W2MoCrN4 in Cm, +1.5% biaxial strain in the (100) plane; DFT (PBE) (remark: doubtful); maximum distance from Cr to its first-shell neighbors: 2.223 Å; ε_zz (z normal to the (100) plane): -0.855 %